Computed values

According to DFT (r2SCAN), ScPt2In7 intermetallic (I4/mmm) has a theoretical density of 9.29 g/cm³, an energy relative to competing phases of -6 meV/atom, a cohesive energy (E_coh) of 3.75 eV per atom and a density of states at the Fermi level of 0.29 per eV per atom.
According to r2SCAN+rVV10, Sn15CH64 (1-10) (P1) has a γ_surf of 0.09 J/m^2.
At the DFT (r2SCAN) level, a neutral Ir vacancy (V_Ir) in SrLa8Ir4 intermetallic (C2/m) (iridium chemical potential at its upper limit) shows a formation enthalpy of 2.12 eV.
At the r2SCAN+rVV10 level, Cu2CdSnSe3S (Cm) shows an enthalpy of formation of -0.46 eV per atom.
According to HSE06, as a correction to r2SCAN+rVV10, delafossite cuprous aluminate (01-12) (R-3m) has a HSE06 ionization potential of 5.75 eV and an EA (HSE06, most stable surface) of 2.23 eV.
At the DFT (r2SCAN) level, Nb15AgB16 (Cmm2) shows a bulk modulus B0 of 262 GPa.
According to r2SCANh, Al35GeAs18P18 (Pm) has a calculated band gap of 0.00 eV.
According to DFT (r2SCAN), the scandium tantalum boride ScTaB3 (Cmcm) has a volume per atom of 10.4 Å3/atom.
At the r2SCANh level, the cadmium zinc sulfide CdZn26S27 (F-43m) shows a calculated band gap of 3.29 eV.
According to r2SCANh, Cu16Hg7BeGe8S32 (Cm) has an enthalpy of formation of -0.43 eV per atom.
According to RPBE, Sc3Sb2Se (01-12) (P-3m1) has a RPBE-calculated hydrogen adsorption energy ΔE_H* of 0.43 eV, a RPBE-calculated nitrogen adsorption energy ΔE_N* of 0.42 eV and a ΔE_H* − ΔE_N* (RPBE) of 0.01 eV.
At the DFT (r2SCAN) level, FeCo6Ga3 intermetallic (P21/m) shows a theoretical density of 8.87 g/cm³, an energy relative to competing phases of 28 meV/atom, a cohesive energy (E_coh) of 4.30 eV per atom and a density of states at the Fermi level of 0.27 per eV per atom.